BeAg2SnTe3Se (P1, #1) by r2SCAN+D3(BJ) -> BeAg2SnSe4–BeAg2SnTe4 mixing energy (I-4 endmembers as reference) 7.112 meV atom⁻¹